DFT results

1. trigonal ordered Mg$_{0.5}$Zn$_{0.5}$O (space group P3m1), (0001)-plane biaxial strain: +3.6%: MACE-MPA-0+D3(BJ) (machine-learned potential) energy relative to the unstrained cell 17.32 meV/atom, mean in-plane stress, positive in tension 5.966 GPa
2. purple plague (AuAl$_2$) (space group Fm-3m), under uniaxial strain of +0.75% in the [001] direction: PBE density of states within about 0.2 eV of the Fermi level 0.308 states/eV per atom, mean Fermi velocity 10.88 10⁵ m/s, energy relative to the unstrained cell 0.225 meV/atom, uniaxial stress, positive in tension 0.517 GPa
3. orthorhombic Zr$_3$GeO$_8$ (space group Immm), under uniaxial strain of -2% in the [010] direction: PBE0@PBE calculated smallest direct gap 4.647 eV
4. RbLaAu4O8 (space group I-4): PBEsol lattice constant a 6.283 Å, lattice constant c 10.18 Å, density 9.427 g/cm³, mean distance to the nearest neighbour 2.092 Å
5. monoclinic ordered ZnSe$_{0.75}$Te$_{0.25}$ (space group Cm): MACE-MPA-0+D3(BJ) (machine-learned potential) shear modulus (Hill average) 23.70 GPa, Young's modulus (Hill average) 62.77 GPa
6. AlMoN2 (space group P-3m1): revPBE elastic constant C13 122.4 GPa, elastic constant C33 693.9 GPa, elastic constant C44 177.5 GPa, Poisson's ratio (Hill average) 0.213, longitudinal speed of sound in a polycrystal 9.024 km/s, transverse speed of sound in a polycrystal 5.451 km/s
7. orthorhombic SnGe$_2$SiO$_8$ (space group Pmmm), (001)-plane biaxial strain: -1.5%: mBJ calculated band gap 3.44 eV
8. tetragonal Y$_2$Sc$_5$GaN$_8$ (space group P4/mmm), (001)-plane biaxial strain: +1%: SevenNet-l3i5 (machine-learned potential) energy relative to the unstrained cell 2.624 meV/atom, mean in-plane stress, positive in tension 3.344 GPa
9. orthorhombic Fe$_2$MoO$_4$ (space group Imma): PBE+U magnetic moment 0.29 μB/atom [expt.: Fe2MoO4 (inverse spinel, Fd-3m): saturation moment per atom = 0.0257 μB (0 K)]
10. monoclinic In$_4$Ga$_2$Sb$_3$As$_3$ (space group Cm): PET-OMAD-S (machine-learned potential) formation energy -0.13 eV/atom
11. tetragonal ScTaO$_4$ (space group P-4m2): HSE06 calculated smallest direct gap 4.404 eV
12. orthorhombic ZrVH$_3$ (space group Cmcm): PBE volume 8.8 Å³/atom
13. Ge4Sb2BrI (space group Cm): PET-MAD-S 1.6 (machine-learned potential) volume 27.9 Å³/atom
14. BaTiO3 (space group Amm2), -2.4% biaxial strain in the (001) plane: PBE0 calculated band gap 4.25 eV [expt.: BaTiO3 (P4mm): band gap = 3.2 eV (undoped)]
15. ScAuP (space group P-62m): PBEsol density of states within about 0.2 eV of the Fermi level 0.847 states/eV per atom
16. CuFe2S4 (space group Fd-3m), at 1.5 GPa: r2SCAN (remark: doubtful: two programs disagree under PBEsol) largest spin moment on one atom 1.586 μB
17. GeBi$_2$Te$_4$, free-standing 2D crystal, both in-plane lattice constants changed by +3%: HSE06 (remark: doubtful) electron affinity 5.43 eV
18. KLaZr2O6 (space group Imm2): LDA (remark: doubtful: it includes the strain energy of another functional's geometry) formation energy -3.54 eV/atom
19. polar orthorhombic ZrO$_2$, (100)-plane biaxial strain: -1%: mBJ calculated band gap 4.85 eV [expt.: unstrained ZrO2 (phase not stated): band gap = 5.8 eV (indirect)]
20. trigonal TaWS$_3$Se (space group P3m1): LAK density of states within about 0.2 eV of the Fermi level 0.384 states/eV per atom
21. monoclinic GeSi$_2$N$_4$ (space group P2$_1$/m): PBEsol hole mass (harmonic mean over directions) 1.114 m_e
22. orthorhombic TiIr$_3$Al$_8$ (space group Cmmm): MACE-MPA-0 (machine-learned potential) volume 17.7 Å³/atom
23. trigonal TiCr$_3$Al$_2$C$_2$ (space group P3m1), under uniaxial strain of +2.4% in the [11-20] direction: PET-OMAD-S (machine-learned potential) volume 11.6 Å³/atom
24. rhombohedral Ti$_3$PtS$_8$ (space group R-3m): PBE calculated smallest direct gap 0.162 eV
25. orthorhombic ordered Sn$_{0.5}$Ge$_{0.5}$O (space group Cmc2$_1$), pressure: 4.5 GPa: optB88-vdW electron effective mass 0.28 m_e
26. InSbSTe$_2$, free-standing 2D crystal: PBEsol lattice constant a 4.125 Å, mean distance to the nearest neighbour 2.825 Å, height between the outermost atoms 6.753 Å
27. tetragonal K$_3$TaBi$_2$O$_9$ (space group P4/mmm): PET-OMat-S (machine-learned potential) elastic constant C44 60.39 GPa, Poisson's ratio (Hill average) 0.187, longitudinal speed of sound in a polycrystal 5.680 km/s, transverse speed of sound in a polycrystal 3.525 km/s, elastic Debye temperature 471.7 K
28. trigonal SnPt$_2$S$_6$ (space group P-3m1), (0001) in-plane biaxial strain of +2%, no out-of-plane cell relaxation: LDA (remark: doubtful: the gap is so narrow that the bands may be crossed or inverted) calculated smallest direct gap 1.001 eV
29. trigonal In$_4$TeSe$_2$S (space group P3m1): MACE-MPA-0+D3(BJ) (machine-learned potential) lowest optical phonon at the zone centre (negative if imaginary) 13.68 cm⁻¹
30. trigonal RbAu$_3$Se$_2$ (space group P-3m1): LDA+SOC hole mass (harmonic mean over directions) 0.361 m_e
31. trigonal In$_3$GaSe$_3$S (space group P3m1), (0001) in-plane biaxial strain of +2%, no out-of-plane cell relaxation: HSE06 calculated band gap 0.85 eV
32. trigonal ordered W$_{0.5}$Mo$_{0.5}$Al$_5$ (space group P312): MACE-MPA-0 (machine-learned potential) formation energy -0.20 eV/atom